Calculated properties

Task: estimate the r2SCAN result for IrPtP4 [Pbca].
Answer: bulk modulus 199 GPa

Q: What does r2SCAN give for C3 Sc2 W1 [C2/m, no. 12]?
A: The magnetic moment is 0.00 μB per atom.

Q: What does DD-r²SCANH with spin-orbit coupling give for selenium dioxide (SeO2) [P4_12_12, no. 92]?
A: The computed band gap is 4.47 eV.

Task: estimate the r2SCAN result for Mg1 O10 Pd2 Zn7 [Pmm2, no. 25].
Answer: computed band gap 0.40 eV

Task: estimate the Meep, on r²SCAN with the gap of HSE06 result for N15 Nb5 O5 Ta2 Zr5 [Cm, no. 8].
Answer: wire-grid extinction ratio at 248 nm 57.2 dB and wire-grid transmittance at 248 nm 40 %

Q: What does r²SCAN+rVV10 give for Au1 Ga5 Te8 [P-42m, no. 111]?
A: The volume is 30.5 Å³ per atom.

Task: estimate the r²SCAN+rVV10 result for Ba1 Cu2 K1 Sb2 [P-3m1, no. 164].
Answer: volume 28.8 Å³ per atom

Task: estimate the r²SCAN+rVV10 result for MgTiN2 [I-42d].
Answer: formation energy -1.48 eV per atom

Q: What does r²SCAN+rVV10 give for LuCu [Pm-3m]?
A: The bulk modulus is 90 GPa.

Q: What does rev-vdW-DF2 give for Al1 P2 S1 W1 [P-3m1, no. 164]?
A: The volume is 18.3 Å³ per atom.

Task: estimate the r²SCAN+U result for Cu3 Na1 O6 Ti2 [C2/m, no. 12].
Answer: magnetic moment 0.00 μB per atom

Task: estimate the HSE06 result for Bi2 S12 Ta3 V3 [Amm2, no. 38] (remark: the magnetic order is undecided).
Answer: magnetic moment 0.00 μB per atom

Q: What does GW (G₀W₀@r²SCAN) give for Ca2Mg2(CN2)N2 [Pnma]?
A: The computed band gap is 2.65 eV.

Q: What does r²SCAN+rVV10 give for As1 I1 Zn2 [Pmmn, no. 59]?
A: The volume is 25.7 Å³ per atom.

Task: estimate the derived from Boltzmann transport at a constant relaxation time (r²SCAN's bands fitted to HSE06's, with spin-orbit coupling), and from Boltzmann transport with scattering in proportion to the density of states (r²SCAN's bands fitted to HSE06's, with spin-orbit coupling) result for WC-type hafnium monosulfide [P-6m2, no. 187].
Answer: Seebeck coefficient without doping at 300 K on which both models agree 38 μV/K

Task: estimate the r2SCAN result for In2 Mg1 P4 Si1 [I-42m, no. 121].
Answer: volume 23.2 Å³ per atom

Q: What does r2SCAN give for Ta3 W1 [Pm-3n, no. 223]?
A: The density is 16.97 g/cm³, the energy above competing phases is 82 meV/atom, the cohesive energy is 7.94 eV/atom and the states at Fermi level is 1.22 per eV per atom.

Q: What does G₀W₀@r²SCAN (with r²SCAN's spin-orbit coupling added) give for O13 Sn3 Ta4 [R3, no. 146]?
A: The computed least direct gap by G0W0 with spin-orbit coupling is 4.03 eV and the computed excess of the least direct gap over the band gap by G0W0 with spin-orbit coupling is 0.03 eV.

Q: What does HSE06 give for Ga1 In3 Se3 [Pnnm, no. 58]?
A: The computed band gap is 0.88 eV.

Task: estimate the r2SCAN result for a (10-14)-oriented Al1 As1 Cd1 Ge3 S1 Si3 surface [R3m, no. 160] (remark: may be polar).
Answer: surface energy 1.07 J/m²

Task: estimate the r²SCAN, for the best-conducting or the mean polarisation result for O12 Sr4 Ta3 Ti1 [P4/mmm, no. 123].
Answer: energy of the lowest plasmon for the best-conducting or the mean polarisation 2.08 eV

Task: estimate the r²SCAN+rVV10 result for germanium disulfide (GeS2) [Pmc2_1, no. 26].
Answer: computed least direct gap 1.52 eV

Task: estimate the anisotropic Eliashberg theory in r²SCAN result for NbB2 [R-3m].
Answer: superconducting temperature by anisotropic Eliashberg theory in r2SCAN, with any correction for spin-orbit coupling 0.0 K

Q: What does r2SCAN give for ilmenite (iron(II) titanate)?
A: The bulk modulus is 200 GPa.
As measured, FeTiO3 (R-3) has a bulk modulus of 177 GPa (ilmenite, isothermal, K' fixed at 4, high-pressure X-ray diffraction).